Simulation summary

crystal, space group, case, theory, remark, result
Al1 Ba1 Pt4, F-43m, -, r2SCAN, -, mean atomic volume 19.2 Å^3/atom
Al1 Hg1 Ir1 Ti1, F-43m, -, r2SCAN, -, ΔH_f -0.37 eV per atom
S2 Se4 Sn3, P-3m1, +4.5% (0001) biaxial strain, r2SCAN+D3(BJ), -, energy relative to the unstrained structure 39.00 meV atom⁻¹; average of the two in-plane principal stresses (tension taken as positive) 5.135 GPa
Rh1 V1 Zr2, P4/mmm, with the lattice vectors of Ta2VRh, r2SCAN, -, mean NN distance 2.727 Å; mean distance d_avg of the 14 nearest atoms from the Zr site 2.910 Å
HfZrSnS6, Cm, -, r2SCAN+rVV10+SOC, -, ΔH_f -1.41 eV per atom
Co1 Fe1 Pt4 Ta2, Cmmm, -, PBEsol, -, bulk modulus B 273 GPa
Al1 Hg2, P63mc, -, LDA, -, mean atomic volume 21.5 Å^3/atom
HfCu2Al, Fm-3m, on the lattice of TiCu2Al, r2SCAN+SOC, -, mean density of states in a window of roughly ±0.2 eV centred on E_F 0.264 states/eV per atom; avg. Fermi velocity v_F 8.396 10⁵ m/s
ordered MgVI1.5Br2.5, Cm, -, r2SCAN+D3(BJ), not the ground state, mean atomic volume 29.1 Å^3/atom
ordered Mg0.25Zn0.75ZrRh, I4mm, uniaxially strained by -0.8% along [001], r2SCAN, -, "mean density of states in a window of roughly ±0.4 eV centred on E_F 0.589 states/eV per atom; energy relative to the unstrained structure 0.425 meV atom⁻¹; uniaxial stress (+ tensile, − compressive) -1.090 GPa"
WTe2, R3m, -, r2SCAN+rVV10, without LO-TO splitting, highest-frequency Γ mode without LO–TO splitting 244 cm-1
TiSiC2, P-4m2, -, HSEsol, -, calculated band gap 1.55 eV
O8 Si1 Sr6, Fm-3m, -, PBEsol, -, mean atomic volume 16.1 Å^3/atom
Pb1 S2 Sn1, Pmc21, -, RPA@r2SCAN, doubtful: it includes the strain energy of another functional's geometry, ΔH_f -0.63 eV per atom
Cu1 Hf1 Ni1 Pt1, F-43m, -, LDA, -, calculated band gap 0.00 eV
Hg3SnSeTe3, P4/mmm, -, SCAN, doubtful: it includes the strain energy of another functional's geometry, ΔH_f -0.06 eV per atom